At the BEEF-vdW on rev-vdW-DF2 geometries level, an ordered monolayer of the alkyne C12H5F17 (R-C≡CH → RCC* + ½ H2, R = 1H,1H,2H,2H-perfluorodecyl) on clean Cu(100) single-crystal surface (3.16 molecules per square nanometre, with 1 in the computational cell) (remark: not checked against measurements) shows an average reaction energy per adsorbate (uncoated surface and gas as reference, negative = favourable) of -1.38 eV and a work function Φ of the uncoated substrate of 4.73 eV.

According to HSE06 on r²SCAN geometries, InGaZnO4:Sc (R3m, 11.1% substitution on the Zn site, [Sc] = 1.4×10²¹ cm⁻³) (Ga and Zn on separate crystal planes, periodically arranged neutral dopants, cell fixed to the undoped r2SCAN one, spin-orbit interaction omitted) (remark: not checked against measurements) has an rms electron–impurity matrix element times supercell volume at momentum transfer 0.73 Å⁻¹, 1.51 eV from the band edge of 12 eV Å³.

According to HSE06 on r²SCAN geometries, an O atom (bonded to 2 In and 1 Ga; to 2 In and 2 Ga without the defect; 1.77 Å from the defect) at an O vacancy (charge +2; the missing O was bonded to 1 In and 2 Ga; nearest metals In at 1.9 Å, Ga at 2.2 Å, Ga at 2.7 Å, Ga at 3.4 Å and Ga at 3.5 Å) in amorphous phase of In-Ga-Zn-O with 3:2:1 cation stoichiometry (remark: such values missed their lab check; a learned potential made the glass; includes a lasting rearrangement of the glass) has a ¹⁷O QCC (C_Q) of 4.40 MHz.

At the rev-vdW-DF2 level, an ordered monolayer of the carboxylic acid C13H26O2 (R-COOH → RCOO* + ½ H2, R = dodecyl) on bare RuAl(110) (5.32 molecules per nm², 2 per cell) (remark: this kind of calculation missed its lab check; r2SCAN+rVV10's magnetism here may be an artefact) shows a molecular layer thickness, taken as the vertical distance from the uncoated surface's top atom to the layer's top atom, H not counted of 16.0 angstrom.

At the r²SCAN level, the (In_{Ga} + Zr_{Ga}) complex in beta-Ga2O3 (charge state +1, at the Ga site coordinated by 6 O at 1.94–2.07 Å) shows an average partial charge from Bader analysis of 2 oxygen atoms 1.4 Å away from the defect center of -1.34 e, an average partial charge from Bader analysis of 2 oxygen atoms 2.5 Å away from the defect center of -1.30 e, an average partial charge from Bader analysis of 2 oxygen atoms 2.6 Å away from the defect center of -1.31 e, a Ga Bader charge (one atom, 2.7 Å from the defect center) of 2.00 e, a Ga Bader charge (one atom, 2.8 Å from the defect center) of 2.00 e and an average partial charge from Bader analysis of 2 oxygen atoms 3.3 Å away from the defect center of -1.31 e.

At the r²SCAN level, the (Mg_{Al} + N_{O}) complex in rhombohedral LaAlO3 (space group R-3c, rhombohedral) (in the q = +2 charge state) (remark: such values missed their lab check, which had only other elements) shows an initial-state ΔBE(Al 2p) vs. defect-free crystal (single atom at r = 2.6 Å from defect center) of 0.20 eV, an initial-state ΔBE(La 3d) vs. defect-free crystal (single atom at r = 2.6 Å from defect center) of 0.34 eV, an initial-state ΔBE(La 3d) vs. defect-free crystal (single atom at r = 2.7 Å from defect center) of -0.43 eV and an initial-state ΔBE(La 3d) vs. defect-free crystal (single atom at r = 3.1 Å from defect center) of 0.16 eV.

According to a mean-field microkinetic model on optB88-vdW//rev-vdW-DF2 (worse than guessing on published processes), thermal ALD of HfSi on Si-terminated HfSi(210) (axes b < c < a) from HfCp2Cl2, then SiH4 (doses: 10 Pa for 2 s then 100 Pa for 10 s, with 5 s purges) (remark: this model missed its lab check; the model has no sink for the precursor's carbon, so any that stays limits growth; no growth of HfSi, with solid SiC favoured; that may be false, as this functional puts deposition too far uphill) has a net growth per cycle of hafnium at a deposition temperature of 100 °C of 0.00 atoms/nm², a net growth per cycle of silicon at a deposition temperature of 100 °C of 0.00 atoms/nm², a net growth per cycle of hafnium at a deposition temperature of 200 °C of 0.00 atoms/nm², a net growth per cycle of silicon at a deposition temperature of 200 °C of 0.00 atoms/nm², a net growth per cycle of hafnium at a deposition temperature of 300 °C of 0.00 atoms/nm² and a net growth per cycle of silicon at a deposition temperature of 300 °C of 0.00 atoms/nm².

At the RPBE//rev-vdW-DF2 level, the reaction CHCO* → CHC* + O* on Ir(100) (remark: not checked against measurements) shows a reaction energy with each species adsorbed separately of 0.21 eV.

According to ωB97M-V without VV10//ωB97X-D3(BJ), gaseous Cr(CO)5(N2) (name: pentacarbonyl(dinitrogen)chromium) (remark: not checked against measurements) has a mean static electronic polarizability ⟨α⟩ of 18.7 Å3.

According to LAK on r²SCAN geometries, an O atom (bonded to 1 In, 1 Ga and 1 Zn; 3.78 Å from the defect) at an O vacancy (charge +2; the missing O was bonded to 1 In and 2 Ga; nearest metals Ga at 2.0 Å, In at 2.1 Å, In at 2.8 Å, Ga at 3.0 Å and Ga at 3.1 Å) in amorphous InGaZnO4 (cooled at 270 K/ps) (remark: such values missed their lab check; a learned potential made the glass) has a ¹⁷O QCC (C_Q) of 5.34 MHz.

According to rev-vdW-DF2//r²SCAN+rVV10, the reaction Cu(SMe2)* + SMe2(g) → Cu(SMe2)2* at a top Cu atom (originally bonded to 3 Cl) on CuCl(110) (simulation cell with a 1.60 nm² cross-section parallel to the surface) (remark: not checked against measurements; the whole slab distorted, so it may not be the real surface) has a ΔE_rxn for the ligand-uptake step of -0.80 eV.

At the r²SCAN level, Tb:HfO2 in the non-polar Pbcn phase, with Tb on 6.25% of cation sites and compensating V_O on 1.56% of O sites (no applied stress, one SQS realization with cell contents Hf30Tb2O63) (remark: not checked against measurements) shows an energy above the polar orthorhombic phase (Pca2_1) of 48.2 meV per formula unit.

According to r²SCAN+rVV10 on rev-vdW-DF2 geometries, an ordered monolayer of the sulfonic acid C4H10O3S (R-SO3H → RSO3* + ½ H2, R = butyl) on clean Au(111) single-crystal surface (3.43 molecules per square nanometre, with 1 in the computational cell) (remark: this kind of calculation missed its lab check; such changes were mostly too negative; without the herringbone reconstruction) has a work function shift ΔΦ on coating of 0.91 eV.

According to PBEsol ΔSCF on r²SCAN+rVV10 geometries, a surface Zn atom (bonded to O and 2 F, and to Cl of the adsorbate; 0.2 Å below the adsorbate-free surface's top heavy atom) beside intact adsorbed SiMe3Cl on fluorinated wurtzite ZnO(10-10), with 11.9 F per nm² (coverage 0.75 per nm²) (remark: its lab check passed, but had no case like this; the surface is metastable, as it has a lower form; at best metastable, as a reacted form is lower; a bond of the surface opens) has a zinc 2p3/2 core-electron binding energy shift (ΔCEBE) from the same level in the substrate of 0.76 eV.

At the r²SCAN level, an O atom (bonded to 2 Ga and 1 Zn; 2.84 Å from the defect) at an O vacancy holding one H (charge +1; as H on metal; the missing O was bonded to 1 Ga and 2 Zn; nearest metals Zn at 2.0 Å, Ga at 2.1 Å, Zn at 2.3 Å, Ga at 2.9 Å and Ga at 3.2 Å) in amorphous Ga-Zn oxide (Ga:Zn = 1:1) (remark: not checked against measurements; a learned potential made the glass; without the cell's charged background, about 0.2 eV higher per unit of positive charge; with the core hole its sign may differ) shows an O 1s binding energy shift without final-state effects, relative to the O average in the defect-free film of 0.30 eV and a ΔE_B(O 1s, initial state) with respect to the same site in the defect-free cell of 0.19 eV.

According to r²SCAN+rVV10, a bilayer of GaSe-type GaInSe2 (Se-In-Ga-Se from the bottom) on ZrSe2 in AbC AccA stacking (bottom-up stacking notation, uppercase anions, strained into a commensurate 1×1 cell) (remark: not checked against measurements) has a van der Waals gap (distance between facing atomic planes) of 3.142 angstrom, a potential step (top vacuum minus bottom vacuum) of 325.1 mV, a rigid-layer shear (C) mode frequency of 14.0 1/cm, a rigid-layer breathing mode frequency of 28.0 1/cm and an electron transfer from the bottom layer to the top layer of -0.77 ×10¹² cm⁻².

According to r²SCAN on HSE06 geometries, Zn on C's site in C (space group Fd-3m) (charge 0, spin 1, about C2v symmetry, nucleus: C with 4 C at 1.54 to 1.55 Å, 2.53 Å from the atom with the most spin, mean of 2 alike) has a spin-up minus spin-down electron count in the atom's Voronoi cell of 0.012 electrons.

At the r²SCAN ΔSCF on r²SCAN+rVV10 geometries level, an N atom (bonded to H and 2 C, and to Ga of the surface) of intact adsorbed HNMe2 on pristine GaAs (110) facet (adsorbate coverage of 0.74 per nm²) (remark: its lab check passed, but had no case like this) shows an E_B(N 1s) (adsorbate-free surface E_vac = 0, calibrated to one experimental line) of 405.31 eV.

According to r²SCAN ΔSCF on r²SCAN+rVV10 geometries, an N atom (in C6H17HfN2O; bonded to 2 C and Hf) of the adsorbed product of the step O-Hf(NEtMe)3* + H2O → O-Hf(NEtMe)2(OH)* + HNEtMe (earlier: Hf(NEtMe)4 binds at O-H and loses NEtMe as HNEtMe) on monoclinic ZrO2(-111) hydroxylated to 4.5 bridged OH groups/nm² (adsorbate coverage of 0.75 per nm²) (remark: its lab check passed, but had no case like this; the product may have lower forms) has an E_B(N 1s) (adsorbate-free surface E_vac = 0, calibrated to one experimental line) of 402.22 eV.

According to HSE06 on r²SCAN geometries, an O atom (bonded to 2 In and 1 Zn; 3.56 Å from the defect) at an O vacancy (charge 0; the missing O was bonded to 3 In; nearest metals In at 2.1 Å, In at 2.2 Å, In at 2.8 Å, In at 3.6 Å and In at 3.6 Å) in amorphous phase of In-Ga-Zn-O with 10:1:1 cation stoichiometry (remark: such values missed their lab check; a learned potential made the glass; it may ionize in a larger cell; includes a lasting rearrangement of the glass) has a ¹⁷O QCC (C_Q) of 5.09 MHz.

According to r²SCAN+rVV10, hexagonal wurtzite AlN with 4.17% anion-site As doping (no applied stress, Al48N46As2 supercell, polarity inversion in 48 f.u. via the lowest-energy unconstrained route found) has a saddle-point volume per cation site of 21.81 Å3, a ratio of lattice constants c/a at the transition state of 1.607 and a theoretical energy band gap (at the transition state) of 3.45 eV.

According to LAK on r²SCAN geometries, an In atom (bonded to 5 O; to 6 O without the defect; 2.45 Å from the defect) at an O vacancy holding two H (charge +2; as one H on metal and a hydroxyl; the missing O was bonded to 3 In; nearest metals In at 2.2 Å, In at 2.3 Å, In at 2.4 Å, In at 3.2 Å and In at 3.2 Å) in glassy In2O3 (remark: such values missed their lab check, which had only other elements; a learned potential made the glass) has a ¹¹⁵In quadrupole coupling C_Q (eQV_zz/h) of 234 MHz.

According to optB88-vdW//rev-vdW-DF2, SiF4/IrSi(011) (b < a < c setting, Si-terminated) with 10.2 F/nm² preadsorbed (1.57 nm² of surface per periodic cell) (remark: the same calculation in rev-vdW-DF2 missed its lab check on clean surfaces; the surface itself rearranges; the layer rearranges into a lower form than its reference; the layer has a lower arrangement that the search missed; the search may have missed a lower arrangement of the layer; may include a further rebuilding of the surface) has an adsorption energy (negative values indicate binding) of -0.30 eV and a change in E_ads with respect to the pristine surface (positive = less strongly bound) of 0.02 eV.

According to RPBE//rev-vdW-DF2, the reaction Al(hfac)Cl2* → Al(hfac)Cl* + Cl* on Al/Cu-terminated θ-CuAl2(101) (hfac: hexafluoroacetylacetonate) (remark: the surface itself rearranges; an earlier saddle may be higher; the reactant is unbound in this method, so this means little) has an activation energy from the adsorbed reactant of 0.18 eV.